First-principles data

According to r2SCAN, ZnBiO3 [R3, no. 146] has an electron density of states mass of 1.2 m_e, an effective density of conduction states at 300 K of 3.3e+19 per cm³, a distance to the next conduction band of 3.09 eV, a hole mass of 2.5 m_e, a hole density of states mass of 7.9 m_e and an effective density of valence states at 300 K of 5.6e+20 per cm³.

At the r²SCAN+U level, Mn3(PO4)2 [P21/c] shows a field gradient Vzz (P) of 0.67 ×10²¹ V/m² and a field gradient's asymmetry (P) of 0.77.

According to r2SCAN, HfSc4 [Cmmm, no. 65] has a magnetisation of 0.027 T and a spin polarisation at Fermi level of 3 %.

At the r²SCAN+rVV10 level, HfCu2BaSe4 [I222, no. 23] shows an electrons per atom (filled shells, Ba 5p) of 6.0, a band centre from the valence band top (filled shells, Ba 5p) of -13.49 eV, an electrons per atom (filled shells, Cu 3d) of 9.8, a band centre from the valence band top (filled shells, Cu 3d) of -2.17 eV, an electrons per atom (filled shells, Hf 5d) of 2.7 and an electrons per atom (filled shells, Se 4p) of 4.8.

At the r2SCAN level, La2Pt3Sb [Fmmm] shows an electrons per atom (filled shells, La 5d) of 1.9, a band centre from the Fermi level (filled shells, La 5d) of -2.94 eV, an electrons per atom (filled shells, La 4f) of 0.2, a band centre from the Fermi level (filled shells, La 4f) of -2.07 eV, an electrons per atom (filled shells, Pt 5d) of 9.0 and a band centre from the Fermi level (filled shells, Pt 5d) of -3.25 eV.

According to r2SCAN, In2AuAgO4 [P-6m2, no. 187] has an absorption of a small sphere in water (400 to 700 nm) of 0.56 μm²/μm³ and an absorption of a small sphere in water (700 to 1350 nm) of 0.07 μm²/μm³.

According to r²SCAN+rVV10 shifted to the HSE06 gap, Tl3K2RbBr6 [C2/m, no. 12] has a refractive index at long wavelengths of 1.88, an electronic permittivity of 3.52, a refractive index at 589 nm of 1.93, a birefringence at long wavelengths of 0.004, a birefringence at 589 nm of 0.005 and a Abbe number of 21.

At the r2SCAN level, Al5PdCa [P4/mmm, no. 123] shows a mean Bader charge (Ca) of 1.15 e, a mean Bader charge (Pd) of -3.71 e and a mean Bader charge (Al) of 0.51 e.

According to r²SCAN+rVV10, Na3Bi2NpSe6 [C2/m] has an electron density of states mass of 1.5 m_e, an effective density of conduction states at 300 K of 4.8e+19 per cm³, a distance to the next conduction band of its spin of 0.25 eV, a hole mass of 22 m_e, a hole density of states mass of 11 m_e and an effective density of valence states at 300 K of 9.3e+20 per cm³.

According to r²SCAN+rVV10, C26H36N2O2 [P-1, no. 2] has a shear modulus of 7.1 GPa, a Young's modulus of 17.9 GPa, a Poisson ratio of 0.27, a density of 1.32 g/cm³, a hydrostatic bulk modulus of 12.1 GPa and a universal anisotropy index of 2.9.

At the r2SCAN level, BiLa2AsO6 [Cmc2_1, no. 36] shows an electron mass (along c) of 0.92 m_e, an electron mass (along a) of 1.1 m_e and an electron mass (along b) of 1.5 m_e.

According to r²SCAN+rVV10, CuBaP [Cmcm, no. 63] has a wavelength (dip in reflectance) of 520 nm and a reflectance (dip in reflectance) of 24 %.